DFT results

With PBE+D3(BJ), we obtain for a sheet of NbMoSe4 in Pmmn (2 layers) a computed VBM–CBM gap of 0.00 eV.
Calculations on a two-dimensional structure of TiHfN2Cl2 in P21/m, monoclinic (2-layer) with vdW-DF-cx yield a computed VBM–CBM gap of 1.10 eV.
Calculations on a two-dimensional structure of Nb2SeS3Br4 in Cm, monoclinic (thickness 1 layer) with optB88-vdW yield a computed VBM–CBM gap of 1.45 eV.
Calculations on wolframite-type WMgO4(0 1 0) (d_slab = 17.3 Å) with DFT-PBEsol yield a computed VBM–CBM gap of 3.26 eV. Experiment gives bulk WMgO4 (wolframite, P2/c) a band gap of 4.06 eV (direct, optical absorption).
With DFT (LDA), we obtain for a (10-10)-oriented slab of Sn2CdAu (approximately 12 Å thick, indexed in the unit cell of the ordered structure) a computed VBM–CBM gap of 0.00 eV.
Calculations on Hf3ZrO8 in P-42m with DFT-PBE yield a computed VBM–CBM gap of 4.43 eV.
Calculations on SnHf(11-20) in R-3m, rhombohedral (d_slab = 9.6 Å) with DFT-PBE yield a computed VBM–CBM gap of 0.00 eV.
With DFT-PBEsol, we obtain for a (001)-oriented slab of CeTe (≈12-Å-thick layer) a computed VBM–CBM gap of 0.00 eV.
With PBE0@PBE, we obtain for a two-dimensional structure of GaIn2Al3Se6 a computed VBM–CBM gap of 3.44 eV.
With DFT-PBEsol, we obtain for NbO in Pm-3m, cubic a computed VBM–CBM gap of 0.00 eV. As measured, NbO (Pm-3m) has a band gap of 0 eV (NaCl type, a metal, no gap).
With PW91, we obtain for ZnCd2Te3(11-20) in P3m1, trigonal (d_slab = 9.0 Å) a computed VBM–CBM gap of 1.65 eV.
With DFT (LDA), we obtain for a two-dimensional structure of Pt2HfS6 a computed VBM–CBM gap of 1.45 eV.